Calculated properties

Compound  System  Functional  a-axis lattice thermal conductivity of a single 100 nm grain [W m-1 K-1]  Intragranular κ_lat along the b axis (grain size 100 nm) [W m-1 K-1]  c-axis κph within one 100 nm crystallite [W m-1 K-1]
double perovskite PtZnLa₂O₆  T/K = 600  r2SCAN  2.0  1.8  2.1